Formula, Symmetry, Functional, Bulk elastic modulus [GPa]
MnIrO4, Cmmm, r²SCAN, 224